With DFT (PBEsol), we obtain for ordered In0.75Ga0.25P (Amm2, No. 38) (biaxial ε_∥ = +1.5%, (001) plane) a conduction-band effective mass of 0.05 m₀.

With PBE+D3(BJ), we obtain for ordered W0.25Mo0.75SSe (Cm, No. 8) (remark: doubtful) a conduction-band effective mass of 0.55 m₀.

Calculations on Ge5Si7 (Cm, No. 8) with RPBE (remark: doubtful) yield a conduction-band effective mass of 0.30 m₀.

With LAK, we obtain for BaPbSn2O6 (P4/mmm) a conduction-band effective mass of 0.27 m₀.

Calculations on rock-salt lithium chloride (Fm-3m, No. 225) (biaxial ε_∥ = +2.4%, (110) plane) with DFT (PBEsol) yield a conduction-band effective mass of 0.46 m₀.

Calculations on scandium indium gallium nitride (ScInGaN3) (P3m1, No. 156) with AM05 yield a conduction-band effective mass of 0.37 m₀.

With SCAN, we obtain for GaAlS3 (Cm) a conduction-band effective mass of 0.56 m₀.

With DFT-LDA, we obtain for ordered Ba0.5Ca0.5HfO3 (P4/mmm, No. 123) a conduction-band effective mass of 0.45 m₀.

With DFT (PBE), we obtain for ordered BaZr0.5Ti0.5O3 (P4/mmm, No. 123) (+2.4% (001) biaxial strain, out-of-plane dimension fixed) a conduction-band effective mass of 0.61 m₀.

With optB88-vdW, we obtain for Y2GeSnO7 (Cm, No. 8) (biaxial ε_∥ = -1.5%, (010) plane) a conduction-band effective mass of 0.45 m₀.

Calculations on Sr2PbTiO6 (P4mm) with DFT (PBE) yield a conduction-band effective mass of 0.34 m₀.

Calculations on ordered In0.25Sc0.25Al0.5N (P-42m, No. 111) with DFT (PBE) yield a conduction-band effective mass of 0.26 m₀.

Calculations on ordered MoS1.5Se0.5 (P3m1, No. 156) (+1.2% [11-20]/[0001] shear strain) with PBE+D3(BJ) (remark: doubtful) yield a conduction-band effective mass of 0.57 m₀.

With r2SCAN meta-GGA, we obtain for cubic spinel cadmium indate (biaxial ε_∥ = +2.25%, (110) plane) a conduction-band effective mass of 0.18 m₀.

With DFT (PBE), we obtain for orthorhombic CrVO4 (Cmcm) a conduction-band effective mass of 1.97 m₀.

Calculations on PbGe5C6 (P3m1, No. 156) (with the lattice vectors of PbSi5C6) with r²SCAN+D3(BJ) yield a conduction-band effective mass of 0.42 m₀.

Calculations on B6P5As (Cm, No. 8) with optB88-vdW (remark: doubtful) yield a conduction-band effective mass of 0.32 m₀.

As measured, unstrained InP (zincblende, F-43m) has an electron mass of 0.077 m_e (300 K). Calculations on zinc-blende indium phosphide (F-43m, No. 216) (uniaxial strain ε = -1% along [111]) with RPBE yield a conduction-band effective mass of 0.04 m₀.

Calculations on GeHf3O8 (C2, No. 5) (+2.25% [001]/[010] shear strain) with DFT (PBEsol) yield a conduction-band effective mass of 0.71 m₀.

Calculations on ordered Mg0.5Zn0.5O (R-3m, No. 166) (+2.4% axial strain along [0001] at fixed cross-section) with r2SCAN meta-GGA yield a conduction-band effective mass of 0.28 m₀.

With PBE+rVV10L, we obtain for ordered CdS0.5Se0.5 (P-4m2, No. 115) (biaxial ε_∥ = -1.2%, (001) plane) a conduction-band effective mass of 0.08 m₀.

Calculations on ordered Sn0.5Ge0.5O2 (P2/c, No. 13) (biaxial ε_∥ = +1%, (001) plane) with DFT (PBE) yield a conduction-band effective mass of 0.16 m₀.

Calculations on ordered Cd0.25Zn0.75Te (P3m1, No. 156) (biaxial ε_∥ = +1.2%, (0001) plane) with DFT (PBEsol) yield a conduction-band effective mass of 0.08 m₀.

Calculations on Pb2ZnTe3 (I-4m2) with rev-vdW-DF2 (remark: doubtful: the gap is so narrow that the bands may be inverted) yield a conduction-band effective mass of 0.77 m₀.

Calculations on Ge2Sb2SeTe4 (Cm, No. 8) with DFT (PBE) (remark: doubtful: the gap is so narrow that the bands may be inverted) yield a conduction-band effective mass of 0.09 m₀.

With DFT (PBEsol), we obtain for lithium manganese rhodium oxide (LiMnRhO4) (Imma, No. 74) (uniaxial strain ε = -1% along [100]) (remark: doubtful: the gap is so narrow that the bands may be inverted) a conduction-band effective mass of 1.13 m₀.

Calculations on anti-Ruddlesden-Popper Sr4P2O with DFT-LDA yield a conduction-band effective mass of 0.28 m₀.

With PBE+D3(BJ), we obtain for MgAl2SiO6 (P-3m1, No. 164) (biaxial ε_∥ = -3%, (0001) plane) a conduction-band effective mass of 0.49 m₀.

Calculations on KLaTi2O6 (Fm-3m) (on the lattice of KLaHf2O6) with DFT (PBE) (remark: doubtful) yield a conduction-band effective mass of 0.67 m₀.

With DFT (PBEsol), we obtain for ordered Sc0.5Al0.5N (P3m1, No. 156) (remark: doubtful) a conduction-band effective mass of 0.81 m₀.

Calculations on Cs2FeCdGe6N6 (Fm-3m) with TPSS yield a conduction-band effective mass of 0.61 m₀.

Calculations on CSiO4 (Cmmm, No. 65) with DFT (PBE) (remark: doubtful) yield a conduction-band effective mass of 0.49 m₀.